CsSbTeO6(031) slab in Imma by r2SCAN (remark: may be polar) => surface energy 1.3 J/m²
Ni2TiSi(10-12) slab in P6_3/mmc, spin polarisation off by r2SCAN => surface energy 2.5 J/m²
Hf3C2O(001) slab in C2/m by r2SCAN+rVV10 => surface energy 2.3 J/m²
Al5P3Se3(101) slab in Cm by r2SCAN => surface energy 0.8 J/m²
ordered CdGe0.5Si0.5P2(103) slab in I-4 by r2SCAN (remark: may be polar) => surface energy 0.9 J/m²
BaCu2S2(105) slab in I4_1/amd by r2SCAN => surface energy 0.4 J/m²
CaAuSn in Imm2, (011) surface by r2SCAN (remark: perhaps lowered by a distortion) => surface energy 0.7 J/m²
Ag2MgSiTe4(101) slab in I-42m by r2SCAN+rVV10 => surface energy 0.4 J/m²
hafnium pentatelluride(041) slab in Cmcm by r2SCAN+D4 => surface energy 0.2 J/m²
Mg2ZnS3 in Cmc21, (010) surface by r2SCAN+rVV10 => surface energy 0.7 J/m²
Zr4NiCu(001) slab in I422, spin polarisation off by r2SCAN => surface energy 1.9 J/m²
hexagonal tungsten mononitride(0001) slab in P-6m2 by r2SCAN => surface energy 0.1 J/m²
AuGaTeSe(11-1) slab in Cc by r2SCAN+rVV10 => surface energy 0.5 J/m²
Fe5Si2B(101) slab in I4/mcm by r2SCAN => surface energy 1.9 J/m²
Sc2MgGe2 in P4/mbm, (221) surface by r2SCAN => surface energy 1.3 J/m²
Ti3C2As(10-11) slab in P6_3/mmc by r2SCAN => surface energy 1.9 J/m²
zircon scandium vanadate(310) slab by r2SCAN => surface energy 0.8 J/m²
ordered Hf0.5Zr0.5TiP(114) slab in I4mm by r2SCAN => surface energy 2.1 J/m²
pyrochlore lanthanum hafnate(110) slab by r2SCAN => surface energy 1.4 J/m²
Y2ZnO4 in Fd-3m, (210) surface by r2SCAN => surface energy 1.0 J/m²
YPdAu2 in Pmmn, (100) surface by r2SCAN => surface energy 1.1 J/m²
ScZr4N4(310) slab in I4/m by r2SCAN => surface energy 1.6 J/m²
SrAg2GeSe4(001) slab in I222 by r2SCAN => surface energy 0.3 J/m²
NaSr4B3N6 in Im-3m, (211) surface by r2SCAN (remark: may be polar) => surface energy 1.3 J/m²
orthorhombic strontium cerate(101) slab by PBEsol => surface energy 0.9 J/m²
ScTiGe4(111) slab in Amm2 by r2SCAN => surface energy 1.2 J/m²
YZr3N4(01-18) slab in R-3m by r2SCAN => surface energy 1.5 J/m²
Pd8AuTe2(100) slab in Pnma by r2SCAN => surface energy 0.9 J/m²
Ti10Ge3As3(10-12) slab in P-62m by r2SCAN => surface energy 1.6 J/m²
erbium chloride(11-20) slab in P6_3/mmc by r2SCAN+rVV10 => surface energy 0.1 J/m²
Cu3Zn2Al(010) slab in Cmmm by r2SCAN => surface energy 1.4 J/m²
ordered Mg0.75Cd0.25O(31-3) slab in Cm by r2SCAN => surface energy 1.3 J/m²